DFT results

orthorhombic F$_3$GaH$_3$N (space group Aem2) (+2.25% biaxial strain in the (010) plane, other dimensions held) was studied in r²SCAN (remark: doubtful), where its hole mass (harmonic mean over directions) equals 3.706 m_e.
monoclinic PSSe$_2$Y$_4$ (space group P2/m) was studied in r²SCAN, where its density of states within about 0.2 eV of the Fermi level equals 0.358 states/eV per atom.
Within GGA-PBEsol, orthorhombic CoCu$_5$ (space group Cmmm) (at 5 GPa) is found to have a density of states within about 0.2 eV of the Fermi level of 0.831 states/eV per atom, a spin polarisation near the Fermi level of -62.72 %, a shear modulus (Hill average) of 69.29 GPa, a Young's modulus (Hill average) of 186.2 GPa, a largest spin moment on one atom of 1.206 μB and a Poisson's ratio (Hill average) of 0.344.
monoclinic CuNbSe$_3$ (space group C2/m) was studied in GGA-PBEsol, where its volume equals 22.2 Å³ per atom.
Within EAM (force field), CoNi4Ag3 (space group P4mm) (+1.5% biaxial strain in the (100) plane) is found to have a volume of 13.8 Å³ per atom.
triclinic O$_8$P$_2$Zn$_3$ (space group P-1) (-0.75% uniaxial strain along [010]) was studied in G0W0+BSE, where its refractive index at 589 nm with excitons equals 1.760.
rhombohedral CMgN$_2$ (space group R-3m) (-1% uniaxial strain along [0001]) was studied in r²SCAN+rVV10, where its hole mass (harmonic mean over directions) equals 1.140 m_e, its energy relative to the unstrained cell equals 1.335 meV/atom and its uniaxial stress, positive in tension equals -3.799 GPa.
trigonal Cd$_2$S$_2$SeZn (space group P3m1) was studied in GGA-PBEsol, where its calculated smallest direct gap equals 0.594 eV.
Within GGA-PBEsol, tetragonal Au$_8$Rh (space group I4/mmm) (-3% uniaxial strain along [001]) is found to have a calculated band gap of 0.00 eV.
Within r²SCAN, monoclinic Ca$_2$GaIrO$_6$ (space group C2/m) is found to have a lattice constant a of 9.395 Å, a lattice constant b of 5.422 Å, a lattice constant c of 5.485 Å, a density of 6.402 g/cm³, a mean distance to the nearest neighbour of 2.036 Å and a β of the conventional cell of 125.6 °.
L12 Ni$_3$Sn (space group Pm-3m) (-1.2% uniaxial strain along [001]) was studied in r²SCAN (remark: doubtful: the average over energy may be far from the value at the Fermi level itself, and can even change the other way), where its density of states within about 0.2 eV of the Fermi level equals 0.669 states/eV per atom.
rhombohedral Co$_3$CuW$_2$ (space group R-3m) was studied in HSE, where its formation energy equals 0.15 eV per atom.